First-principles data

VASP (PBE) run on Ge-containing Si(001) in equilibrium with a reservoir of Br at Δμ = −0.7 eV finished: surface energy (E_surf) = 1.02 J/m^2, surface-clearing potential = -0.938 eV, mean surface stress ⟨f⟩ = -0.115 N/m, margin to a phase boundary = 0.20 eV
r²SCAN (on a learned potential's structures, which DFT didn't relax again where its forces were small, with any size correction from that potential's own relaxations) run on sodalite-type Al6O12Sr4Te finished: Cu interstitial migration energy Em = 1.51 eV
HSE06, with the vacuum from r²SCAN+rVV10 run on Tl2AlSe2Br in I-4m2, (110) surface finished: ionisation energy calculated with HSE06 = 5.59 eV, hybrid-functional (HSE06) electron affinity at the most stable facet = 3.82 eV
HSE06+D3 run on orthorhombic BrO2Pb2Tl in #63 finished: formation energy from the elements = -0.92 eV atom⁻¹
DFT (r2SCAN) run on trigonal Ca2H2O3 in #164 finished: theoretical minimum direct band gap = 4.47 eV
r²SCAN+rVV10 run on BaTiO3 in P63/mmc, (10-12) surface finished: E_surf = 1.32 J/m^2
DFT-PBE run on SrBiTaO6 in P312 finished: D_calc = 6.69 g/cm3, decomposition energy ΔEd (compound minus competing phases) = 62 meV atom⁻¹, cohesive energy of the solid = 5.59 eV atom⁻¹
HSE06+D3 run on cubic intermetallic Li3Bi in #225 finished: theoretical band gap = 0.88 eV; vs experimental value: band gap 0.7 eV (thermal gap)
optB86b-vdW run on orthorhombic KLiO (potassium lithium oxide) in #64 finished: formation energy from the elements = -1.58 eV atom⁻¹
r²SCAN with spin-orbit coupling run on RbIO3 in I-43m finished: r2SCAN spin splitting at the valence band maximum = 0.000 meV, r2SCAN-calculated Rashba SOC parameter α of the VB edge = 0.00 eV Å, spin splitting at the bottom of the conduction band with the r2SCAN meta-GGA = 0.000 meV, r²SCAN conduction-band-edge Rashba constant = 0.00 eV Å, valley splitting energy at the top of the valence band with the r2SCAN meta-GGA = 0.000 meV
the study of a defect (r²SCAN+rVV10, against HSE06's band edges) run on orthorhombic Cu3NbS2Te2 in #35, H in an interstitial position (H_i) finished: E_f(defect) at EF = (EV + EC)/2 for the most favorable chemical potentials = 1.95 eV, ΔE_form(H_i, q = +1) at the VBM = 1.34 eV
r²SCAN+rVV10 run on cubic Ag3NbSe4 (silver niobium selenide) in #215 finished: D_calc = 5.29 g/cm3, decomposition energy ΔEd (compound minus competing phases) = 23 meV atom⁻¹, cohesive energy of the solid = 3.82 eV atom⁻¹
hybrid DFT (HSE06) run on zincblende BePo finished: theoretical minimum direct band gap = 2.46 eV
DFT (r2SCAN) run on tetragonal intermetallic Rh5Ir3AuBe in #99 finished: D_calc = 15.84 g/cm3, decomposition energy ΔEd (compound minus competing phases) = 54 meV atom⁻¹, cohesive energy of the solid = 5.65 eV atom⁻¹, density of states at the Fermi level = 0.91 per eV per atom
VASP (PBEsol with hybrid band edges) run on CuI with 33% CuBr, doped with 10^16.5 cm⁻³ Li, grown at 350 °C with anion share 0.81 finished: log10 of the hole concentration in cm⁻³ = 18.67, acceptor depth = 0.179 eV, base-10 logarithm of the compensating charge per cubic centimeter = 18.63
DFT-PBE run on tetragonal intermetallic CsLu4In5 in #123 finished: volume = 28.7 A^3/atom